First-principles data

Ti2Ni4P3 (Pnma)
functional: r2SCAN+rVV10
formation energy: -0.93 eV atom⁻¹

ZnInHfN3 (R3m)
functional: r2SCAN meta-GGA
formation energy: -0.73 eV atom⁻¹

MoTcBr7 (P-1, No. 2)
functional: r2SCAN+rVV10
formation energy: -0.60 eV atom⁻¹

MnFe (Pmmn, No. 59)
functional: r2SCAN meta-GGA
formation energy: 0.05 eV atom⁻¹

Tm2B31C4 (P-3m1, No. 164)
functional: r2SCAN meta-GGA
formation energy: -0.26 eV atom⁻¹

ordered GeSe0.8S0.2 (Cmcm, No. 63)
functional: HSE06+D3
formation energy: -0.21 eV atom⁻¹

MgGa2SnO6 (Pna21)
functional: r2SCAN meta-GGA
formation energy: -2.19 eV atom⁻¹

LiHfPtAl (P6_3mc, No. 186)
functional: r2SCAN meta-GGA
formation energy: -0.75 eV atom⁻¹

1T-ZrS2 (P-3m1, No. 164)
functional: r2SCAN meta-GGA
formation energy: -1.80 eV atom⁻¹
experiment: formation enthalpy -577.4 kJ/mol, or -1.995 eV/atom (hexagonal, 298 K)

ZnInGeN3 (P2_1, No. 4)
functional: r2SCAN meta-GGA
formation energy: -0.24 eV atom⁻¹

perovskite NaSbO3 (Pnma)
functional: r2SCAN meta-GGA
formation energy: -1.74 eV atom⁻¹

NiSi2Se5F (P1, No. 1)
functional: r2SCAN+rVV10
formation energy: -0.82 eV atom⁻¹

WAs (Pnma, No. 62)
functional: r2SCAN+rVV10
formation energy: 0.01 eV atom⁻¹

Co2Zn2Al (I4/mmm)
functional: r2SCAN+rVV10
formation energy: -0.18 eV atom⁻¹

Y2FeRuC2 (Pmmm, No. 47)
functional: r2SCAN meta-GGA
formation energy: -0.28 eV atom⁻¹

CaFeScO4 (Pnma, No. 62)
functional: r2SCAN+U
formation energy: -2.96 eV atom⁻¹

Ag2Zn (I4/mmm, No. 139), non-spin-polarized
functional: r2SCAN meta-GGA
formation energy: -0.02 eV atom⁻¹

ordered Mg0.6Zn0.4O (P3m1, No. 156)
functional: r2SCAN meta-GGA
formation energy: -2.38 eV atom⁻¹

YZrIrO6 (Pca2_1, No. 29)
functional: r2SCAN meta-GGA
formation energy: -2.62 eV atom⁻¹

Zn2SnSiN4 (Pna2_1, No. 33)
functional: r2SCAN+rVV10
formation energy: -0.58 eV atom⁻¹

MnNb4Te4 (P4/m, No. 83)
functional: r2SCAN meta-GGA
formation energy: -0.50 eV atom⁻¹

Ti5W3In2 (P4/mmm, No. 123)
functional: r2SCAN meta-GGA
formation energy: -0.13 eV atom⁻¹

Ba2GeSiP4 (I-4, No. 82)
functional: r2SCAN meta-GGA
formation energy: -0.78 eV atom⁻¹

Ga2MoO6 (P6_3/mmc, No. 194)
functional: r2SCAN meta-GGA
formation energy: -1.95 eV atom⁻¹